Within r2SCAN, molybdenum aluminum carbide (Mo2AlC) [R3m] is found to have an atomic volume of 13.2 Å^3/atom.